Calculated properties

Calculations on BiAlSe$_3$(010) (Ama2, no. 40) with r2SCAN+rVV10 yield a surface energy of 0.1 J/m2.
With r2SCAN+U+rVV10, we obtain for the (100) surface of Cu14MgO16 (P-1) a surface energy of 1.3 J/m2.
With GGA-PBEsol, we obtain for Ba$_6$AgS$_5$(01$\bar{1}$3) (P$\bar{3}$m1, no. 164) a surface energy of 0.4 J/m2.
Calculations on LiMg$_2$InTe$_4$(210) (Pmn2$_1$, no. 31) with r2SCAN+rVV10 yield a surface energy of 0.4 J/m2.